Simulation summary

Task: estimate the PET-MAD-S 1.6 (machine-learned potential) result for the (11-20) facet of dimolybdenum nitride (R-3m) (slab thickness = 4.3 Å).
Answer: E_surf 3.00 J m-2

Q: What does PBEsol give for B replacing Sn (B_Sn) in zinc blende Sn0.5Si0.5 (1-in-16 replacement)?
A: The computed largest gap near EF is 0.309 eV and the computed E_LUMO − E_HOMO is 0.000 eV.

Task: estimate the PBE result for the (11-20) facet of ordered In0.25Ga0.25Al0.5N (P3m1) (slab thickness = 4.8 Å) (remark: doubtful: it includes the strain energy of another functional's geometry).
Answer: E_surf 1.67 J m-2

Q: What does PBEsol give for the (010) surface of NbW3 (Cmmm) (6.8 Å film)?
A: The workfunction is 4.83 eV.

Task: estimate the PBE result for Sb replacing Sn (Sb_Sn) in HfSnSi2O8 (I-4m2) (1-in-4 replacement).
Answer: net magnetic moment of the simulation cell (spin only) 0.926 Bohr magnetons and largest local spin magnetic moment μ_spin 0.181 Bohr magnetons

Q: What does PBE0@PBE give for the (11-20) surface of NaSnP (P63mc) (9.8 Å film)?
A: The conduction band minimum below the vacuum level is 3.17 eV.

Q: What does PBE+rVV10L give for the Co-Cu compound CoCu (P-3m1) (remark: doubtful: it includes the strain energy of another functional's geometry)?
A: The formation energy per atom is 0.05 eV per atom.

Q: What does HSE06@PBE give for a 2D form of ordered MoSe1.5Te0.5 (Pmc21) (N = 2 layers) (remark: doubtful)?
A: The conduction band minimum below the vacuum level is 3.28 eV.

Task: estimate the PBE result for GaBP2 (P-4m2).
Answer: cell volume per atom 15.9 Å³/atom

Task: estimate the PBE result for the (11-20) facet of YScInN3 (yttrium scandium indium nitride) (P3m1) (slab thickness = 6.7 Å).
Answer: conduction band minimum below the vacuum level 2.92 eV

Q: What does PBE give for the (1 1 0) facet of zinc blende aluminium phosphide (slab thickness = 5.8 Å)?
A: The conduction band minimum below the vacuum level is 5.14 eV.

Q: What does HSE06@PBE give for the (11-20) facet of thallium arsenic selenide (R3m) (slab thickness = 9.8 Å)?
A: The computed direct gap Eg,dir is 1.600 eV.
In experiments on bulk Tl3AsSe3 (R3m), the band gap is 1.3 eV.